Simulation summary

beta-B2HfO5 | r2SCAN | net magnetization: 0.00 μ_B/atom
triclinic Fe9O10 (No. 2) | r2SCAN+U | net magnetization: 0.00 μ_B/atom
orthorhombic As2Hf (No. 62) | r2SCAN | net magnetization: 0.00 μ_B/atom
YScO3 (Pnma) | r2SCAN | net magnetization: 0.00 μ_B/atom